First-principles data

HSE06 hybrid DFT predicts that Ca3Al2Sb4 in C2/c has a calculated minimum vertical gap between the valence and conduction bands of 1.02 eV, a calculated E_gap with SO coupling of 0.81 eV and a calculated direct gap E_g,dir with spin-orbit coupling included of 0.93 eV. HSE06 hybrid DFT gives cubic Ni3B7O13Cl a calculated minimum vertical gap between the valence and conduction bands of 4.64 eV.